monoclinic PbSnMgTe3 (space group C2/m), C2 configuration, 57% heteroatomic pairs by DFT (r2SCAN) -> harmonic mean of the directional hole effective masses 0.138 m0